Simulation summary

SnRhLa [No. 189] by Eliashberg theory (on r²SCAN's linear response, with PBEsol's spin-orbit correction) -> r2SCAN superconducting coherence length in the clean limit, including any spin-orbit correction 25 nm, λ⟨ω²⟩ (r2SCAN, with any SOC correction) 139 meV², r2SCAN logarithmically averaged phonon energy ħω_log, with the spin-orbit coupling correction if any 10.7 meV
GaHf2 [No. 140] by Eliashberg theory (on r²SCAN's linear response, with PBEsol's spin-orbit correction) -> r2SCAN superconducting coherence length in the clean limit, including any spin-orbit correction 214 nm, λep⟨(ħω)²⟩ 116 meV², r2SCAN logarithmically averaged phonon energy ħω_log, with the spin-orbit coupling correction if any 12.6 meV
Sn5Se6 [No. 12] by Eliashberg theory (on r²SCAN's linear response, with PBEsol's spin-orbit correction) -> r2SCAN superconducting coherence length in the clean limit, including any spin-orbit correction 73 nm, λ⟨ω²⟩ (r2SCAN, with any SOC correction) 93 meV², ω_log 9.2 meV